DFT results

With DFT-LDA, we obtain for neutral interstitial rubidium in orthorhombic Rb2Li4SbBi (Pmm2) (32-site supercell, all Δμ = 0 relative to the elemental phases) (remark: doubtful: it includes the strain energy of another functional's geometry) a defect formation energy of 0.89 eV.

Calculations on neutral antisite sulfur on the tin sublattice in triclinic Pt2Sn2SSe7 (P1) (36-site supercell, all Δμ = 0 relative to the elemental phases) with r2SCAN+rVV10 yield a defect formation energy of 2.61 eV.

Calculations on a neutral gold vacancy (site 1 of 5) in monoclinic Au5Sr4Ge3 (Cm) (36-site supercell, all Δμ = 0 relative to the elemental phases) with GGA-PBEsol yield a defect formation energy of 1.30 eV.

With GGA-PBEsol, we obtain for a neutral tin vacancy in monoclinic Sn4Zn (C2/c) (tin-rich, 30 atoms/cell) (remark: doubtful) a defect formation energy of 0.50 eV.

With GGA-PBEsol, we obtain for neutral interstitial nitrogen in trigonal Nb2Ta3HfN6 (P3m1) (48-site supercell, all Δμ = 0 relative to the elemental phases) a defect formation energy of 3.97 eV.

With GGA-PBEsol, we obtain for neutral antisite chromium on the vanadium sublattice (8-fold site) in tetragonal Fe3CrV4 (P4/mmm) (32-site supercell, all Δμ = 0 relative to the elemental phases) a defect formation energy of 0.58 eV.

Calculations on a neutral rubidium vacancy in rhombohedral Ag3K2RbSb2 (R-3m) (32-site supercell, all Δμ = 0 relative to the elemental phases) with PET-OMat-S (machine-learned potential) yield a defect formation energy of 1.24 eV.

With WC, we obtain for a neutral aluminum vacancy (next to 8 Al, 2 Nb and 2 Ti) in monoclinic Al6NbTi (C2/m) (24-site supercell, all Δμ = 0 relative to the elemental phases) (remark: doubtful: it includes the strain energy of another functional's geometry) a defect formation energy of 2.54 eV.